Simulation summary

ordered In₀.₅Al₀.₅As₀.₅Sb₀.₅ (space group Pmm2, no. 25); HSE06; computed smallest direct gap: 0.538 eV